Calculated properties

Task: estimate the MACE-MPA-0 (machine-learned potential) result for GaIn₆B₃P₄As₆ in #5.
Answer: compression modulus 68 GPa

Task: estimate the MACE-MPA-0 (machine-learned potential) result for CoIr₂Ti₄ in #166.
Answer: compression modulus 163 GPa

Q: What does PBEsol give for the (110) surface of MgTaIr2 in P4/mmm (8.5 Å film)?
A: The surface energy per unit area is 2.41 J/m^2.

Q: What does HSE06 give for silver antimony disulfide(100) surface in #99 (slab thickness = 11.0 Å) (remark: doubtful: it includes the strain energy of another functional's geometry)?
A: The surface energy per unit area is 0.00 J/m^2.

Q: What does HSE06 give for Ta4Nb5 in I4/mmm (remark: doubtful: it includes the strain energy of another functional's geometry)?
A: The E_form is 0.00 eV/atom.

Task: estimate the HSE06 result for a scandium atom occupying a calcium lattice site (Sc_Ca) in Ti₂CaO₄ in #63 (site fraction 1/6).
Answer: ΔE_sub 0.37 eV

Task: estimate the r2SCAN result for the (010) surface of MoRuGe4 in P21/m (7.0 Å film).
Answer: N(E) within ~0.2 eV of EF 0.351 states/eV per atom

Q: What does PBEsol give for a neutral palladium vacancy (V_Pd) in Au₄Pd₄Ba₃ in #121 (supercell of 33 atoms)?
A: The mean radial displacement of the defect's first coordination shell (positive outward) is -0.273 Å and the largest host-atom relaxation distance is 0.717 Å.